Computed values

Calculations on the reaction P-O + CH3OH → P-OCH3 + H-O of one molecule with one P-O bond in BPSG (Si₂₈B₆P₄O₇₅ model, Si:B:P = 14:3:2) (in the reaction product of one representative 1.57 Å bond between the attacked P, bound to 4 O, and the leaving O, bridging 1 P and 1 Si at 123°) with r2SCAN+rVV10 (remark: the glass is a bond-switching model) yield a Bader charge on the attacked P atom of 3.75 e, an atoms-in-molecules (AIM) net charge of the leaving oxygen of -1.46 e, a QTAIM charge of the molecule's O atom of -1.36 e and a Bader charge q(H) of the transferred atom of 0.66 e.